DFT results

According to ωB97M-V//r2SCAN+rVV10, the reaction AlBr* + 2 F* → Al vacancy + AlF2Br(g) at a top Al atom (originally bonded to 2 O and 2 F) on amorphous Al2O3 with 7.2 F per nm² (1.11 nm² cell) (remark: not checked against measurements; one patch of a glass that a learned potential made; the surface is metastable, as it has a lower form) has an energy change on desorption of the etch product of 3.16 eV.

According to r2SCAN+rVV10, the band of the bend of OH bonded to Si (mixed with the motion of the slab's own bonds; Si-O stretch of OH bonded to Si; 2 modes per cell) at the reacting site before the step O-H* + Ru(EtCp)(dmpd) → O-Ru(EtCp)* + Hdmpd (dmpd = 2,4-dimethylpentadienyl) on α-cristobalite SiO2(101) with 4.9 single silanols per nm² (1.6 nm² cell) (remark: not checked against measurements) has an IR intensity per cell from the dynamic dipole normal to the surface of 2.3 km/mol.

At the scalar-relativistic LDA level, a single gas-phase pair of neutral P and Cu atoms (lowest electronic state found, relative to the separate atoms) (remark: not checked against measurements) shows a potential energy of interaction with the atoms 0.2 Å apart of 8275.5 eV, a potential energy of interaction with the atoms 0.25 Å apart of 5184.7 eV, a potential energy of interaction with the atoms 0.3 Å apart of 3385.4 eV, a potential energy of interaction with the atoms 0.35 Å apart of 2278.7 eV, a potential energy of interaction with the atoms 0.4 Å apart of 1577.3 eV and a potential energy of interaction with the atoms 0.45 Å apart of 1127.9 eV.

At the RPBE on PBEsol geometries level, Si on Nb's site at the 1/2⟨111⟩ edge dislocation in Nb (Im-3m) (Burgers vector 1/2⟨111⟩, line along ⟨112⟩, glide plane (110), one defect per 8.0 Å of line) (remark: the same calculation in r2SCAN missed its lab check in other metals) shows a defect–dislocation binding energy, positive for attraction of 0.74 eV.

According to transition-state theory on ωB97M-V//r2SCAN+rVV10, bis(ethylcyclopentadienyl)ruthenium adsorbed on a full inhibitor layer of (dimethylamino)trimethylsilane (bound by SiMe3(NMe2) + H* → SiC3H9* + C2H7N; 2.5 per nm²), less one molecule per cell, on OH-terminated amorphous HfO2 (6.7 OH nm⁻²) (1.19 nm² cell, gas at 10 Pa) (remark: not checked against measurements; one patch of a glass that a learned potential made; with estimated vibrations) has a log10(θ) at adsorption-desorption equilibrium for the intact molecule, 250 °C, reactions ignored of -3.4.

According to HSE06 (relaxed in HSE06), a-InGaZnO (In:Ga:Zn = 4:1:1) with one O atom replaced by N (at an O site originally bonded to In at 2.07 Å, In at 2.10 Å, In at 2.23 Å) (remark: a learned potential made the glass; not checked against measurements, and a related check on crystals missed; one site in one model) has a donor ionization energy (+/0) of -0.14 eV, a trap depth Ec − Et (0/-) of 0.37 eV, a trap level Et − Ev (+/-) of 2.11 eV, a trap level Et − Ev (+/0) of 2.37 eV and an acceptor ionization energy (0/-) of 1.85 eV.

At the r2SCAN+rVV10 level, a surface Al atom (bonded to 6 Ru and 4 Al, and to Cl and Nb of the adsorbate; level with the adsorbate-free surface's top heavy atom) beside reacted NbCl5 (split into Cl3Nb (on Al and Ru) and 2 × Cl (on Al and Ru)) on bare RuAl(110) (coverage 1.00 per nm²) (remark: other products may be lower) shows a minimum bond distance r_min(Al–Ru) of 2.50 Å, a longest Al-Ru bond distance of 2.64 Å, a shortest Al–Al bond length of 2.92 Å, a maximum Al–Al bond length of 2.96 Å, an Al–Cl bond length to the adsorbate of 2.39 Å and an Al–Nb bond length to the adsorbate of 3.24 Å.

According to DLPNO-CCSD(T)/CBS//B3LYP-D4 plus ωB97M-V/SMD solvation with no outer waters, the aqueous complexation of [Sn(H2O)5]²⁺ by C6H5N3 yielding [Sn(C6H5N3)(H2O)3]²⁺ + 2 H2O (ligand, in any protonation state: benzotriazole) (remark: the same calculation in ωB97M-V/SMD missed its lab check; the method's mean absolute error on like measurements is 9.5 log units) has a log10 of the complex formation constant at 25 °C of 0.7.